orthorhombic Pca2₁ HfO2, (011)-oriented film, +3% biaxial strain by r2SCAN+rVV10 (remark: not checked against measurements) => mean static dielectric constant at fixed strain 25.0, out-of-plane static dielectric constant at fixed strain 24.3, ε∞ (mean) 4.70, ε11^S (static, a = long axis) 20.6, low-frequency dielectric constant along [010], clamped cell 26.9, polar-axis (c) static dielectric constant, strain-clamped 27.5
hydroxylated α-cristobalite SiO2(101) (single silanols, 4.9 OH/nm²), surface O atom (bonded to Si, and to Hf of the adsorbate; 0.3 Å below the adsorbate-free surface's top heavy atom) beside the adsorbed product of the step O-Hf(C5H5)(NMe2)2* → O-Hf(C5H5)(NMeCH2)* + HNMe2 (earlier: HfCp(NMe2)3 binds at O-H and loses NMe2 as HNMe2), coverage = 0.61/nm2 by r2SCAN+rVV10 (remark: the product may have lower forms) => r(O-Si) 1.60 Å, O(surface)-Hf(adsorbate) bond distance 1.97 Å
amorphous InGaZnO4 (cooled at 270 K/ps), O atom (bonded to 1 In, 1 Ga and 2 Zn; to 2 In, 1 Ga and 1 Zn without the defect; 3.74 Å from the defect) at interstitial H (charge -1; as a hydroxyl; nearest metals Ga at 2.5 Å, Zn at 2.6 Å, Zn at 2.7 Å, In at 2.7 Å and Zn at 2.8 Å) by LAK on r2SCAN geometries (remark: such values missed their lab check; a learned potential made the glass; it may ionize in a larger cell; metals trap two of the electrons, and in HSE06 such forms are almost never as stable as charge +1; includes a lasting rearrangement of the glass) => C_Q(¹⁷O) -2.85 MHz
diamond cubic silicon, Y in an interstitial position (Y(i)), charge 0, spin 3/2, about Td symmetry, nucleus: Si with 4 Si at 2.30 to 2.50 Å and 1 Y at 2.57 Å, 2.57 Å from the atom with the most spin, mean of 4 alike by DD-PBE0 on HSE06 geometries (remark: the ground state is unsure; probably depends on the cell's size; the isotropic part lacks core polarization) => ²⁹Si Fermi contact term -24.5 MHz, ²⁹Si anisotropic hyperfine parameter b (with A∥ = a + 2b) -0.83 MHz
clean (0001) facet of Ru, reaction Hf(NMe2)4 → C8H23HfN4* + H* (by C-H scission; Hf(NMe2)4 = tetrakis(dimethylamido)hafnium) at a full inhibitor layer of CF3COOH (bound by CF3COOH → C2O2F3* + ½ H2; 6.3 per nm²), less one molecule per cell,, surface cell area 1.57 nm², p = 10 Pa by transition-state theory on optB88-vdW//r2SCAN+rVV10 (remark: not checked against measurements; with estimated vibrations) => log10(k_−1/s⁻¹) for the reverse step at 250 °C 1.1, log10 of the reactive sticking coefficient at 250 °C -10.9
isobutene adsorbed on hydroxylated α-Al2O3(0001), with 15.3 bridging OH per nm², non-dissociative adsorption, θ = 0.73 nm⁻² by r2SCAN+rVV10 => shortest non-bonded adsorbate C to surface H distance 2.37 Å
Cu(111) without adsorbates, one impact of a neutral 35 eV Ar atom, normal impact, aim point at in-plane distances of 0.71 and 1.90 Å from two outermost-layer Cu atoms, sample at 0 K, depths referenced to the topmost host atom, negative outward by r2SCAN molecular dynamics (remark: one trajectory, not a mean) => ΔE_pot(t = 160.3 fs) 15.69 eV
C solute at the Σ9 (221)[1-10] STGB in bcc Mo, interstitial site, solute coverage 3.36 atoms/nm² by PBEsol + Landauer transport (remark: the same calculation in r2SCAN missed its lab check on pure metals' clean boundaries; may not be converged) => added area-specific resistance vs. the undoped boundary 0.078 fΩ m², AR 0.924 fΩ m², mean probability of electron backscattering at the interface 53.4 %, area-normalized Landauer conductance 0.5772 ×10¹⁵ S/m²